First-principles data

Calculations on interstitial O near the interface of amorphous Al2O3 on amorphous In3GaZn2O8 (1.4 Å into the amorphous Al2O3 from interface 2, bonded to 1 Al + 2 O at charge +2, bonded to 3 Al + 1 In at charge -2) with HISS (remark: one site in one model; a metastable level in HSE06; the same calculation in HSE06 missed its lab check) yield an ε(0/-1) − E_VBM, a-In3GaZn2O8 of 2.14 eV. With HISS, we obtain for In_Hf point defect close to the interface of amorphous HfO2 on amorphous In3GaZn2O8 (distance to interface 2 = 2.1 Å, in a-HfO2, O coordination number 7) (remark: one site in one model; involves a charge at which the stack's own anions bond to each other; the same calculation in HSE06 missed its lab check) an ε(+1/-1) − E_VBM, a-In3GaZn2O8 of 1.67 eV.